First-principles data

MoWTa [#42], (010) surface, 11.5 Å slab / PBE / work function 4.65 eV
MgAgAs-type SnAuSc, (110) surface, 6.9 Å slab / PBE / calculated band gap 0.00 eV
GaAgBr4 [#63] / LDA / mean electron effective mass 0.40 m_e
TaNbRu2 [P4/mmm], (110) surface, 8.6 Å film / r2SCAN / surface energy 2.56 J/m2
AlBAs2 [#160], (11-20) surface, 5.5 Å slab / PBE / calculated band gap 0.46 eV
Na2CdSiO4 [C2221], neutral O vacancy (site 2 of 2), 32-atom cell, from the pure elements / r2SCAN / formation energy 4.71 eV
ordered Ge0.5Si0.5O2 [#14], (010) surface, 6.5 Å slab / HSE06@PBE / ionization energy 9.88 eV
ordered In0.5Al0.25Ga0.25As0.75Sb0.25 [#6], neutral Sb monovacancy, calculated in a cell of 32 atoms / r2SCAN (remark: doubtful: the moment doesn't fit the electron count, so bands are partly filled on this k-mesh) / calculated widest gap near the Fermi level 0.384 eV / calculated gap between filled and empty levels 0.000 eV
Ga2InScO6 [#164] / SevenNet-l3i5 (machine-learned potential) (remark: without LO-TO splitting) / highest zone-center phonon frequency 630 cm-1
ordered Ge0.1Si0.9 [#160], neutral Si monovacancy (site 8 of 9), supercell of 30 atoms, under germanium-rich conditions / LDA (remark: doubtful: it includes the strain energy of another functional's geometry) / formation energy 2.88 eV
GeSi5 [#119], Mg on the Si site (site 2 of 3), sublattice concentration 1/25 / PBEsol / lattice constant a 3.903 Å / lattice constant c 16.41 Å / mean distance from the doped site to its 4 nearest neighbours 2.569 Å / change in volume per atom 1.898 %
Hf3W3Sb2 [R32], Ge substituting for Sb, 12.5% Ge / r2SCAN+D3(BJ) / density of states within about 0.4 eV of the Fermi level 0.506 states/eV per atom
ordered In0.5Al0.5Se, isolated sheet / PBEsol / highest zone-centre vibration of the computed cell 391.3 cm⁻¹
ordered WGe0.75Si1.25 [#38] / PBEsol / lattice constant a 9.178 Å / lattice constant b 4.590 Å / lattice constant c 7.965 Å
NiCuTe2, film with its surfaces parallel to the (10-10) planes, approximately 7 Å thick, with Se on the outermost Te sites / PBE / work function 5.09 eV
Pt3SeS5 [#146], isolated sheet, 1L nanosheet / optB88-vdW (remark: doubtful: it includes the strain energy of another functional's geometry) / formation energy -0.40 eV/atom
HfMgSi2O7 [#5] / HSEsol / calculated widest gap near the Fermi level 6.458 eV / calculated gap between filled and empty levels 6.458 eV
dinickel boride [#140] / r2SCAN / formation energy -0.29 eV/atom; vs expt.: formation enthalpy = -63.8 kJ/mol (tetragonal, 298 K)
ordered Hg0.5Cd0.5Se0.5Te0.375S0.125 [#44] / MACE-MPA-0+D3(BJ) (machine-learned potential) / volume 31.0 Å³/atom
heptascandium decachloride [#12], O on the Cl site (site 2 of 5), sublattice concentration 1/20 / PBEsol / substitution energy -2.43 eV
ordered YTa0.5Nb0.5O4 [#3], neutral Ta interstitial, calculated in a cell of 24 atoms / PBE / largest shift of a host atom 0.287 Å
fcc indium, Ag on a lattice site, sublattice concentration 1/27 / PBEsol / density of states within about 0.4 eV of the Fermi level 0.455 states/eV per atom
MoGeSi [#107] / LDA / lowest optical phonon at the zone centre (negative if imaginary) 198.3 cm⁻¹
CuBaF4 [#36], neutral F monovacancy (site 3 of 4), calculated in a cell of 24 atoms / PBEsol / mean outward shift of the defect site's first shell of neighbours -0.093 Å / largest shift of a host atom 0.742 Å